Simulation summary

ScNbO3 (space group R-3)
functional: DFT-r2SCAN
formation energy from the elements: -3.13 eV atom⁻¹

Ti8C3N (space group P63mc)
functional: DFT-r2SCAN
formation energy from the elements: -0.89 eV atom⁻¹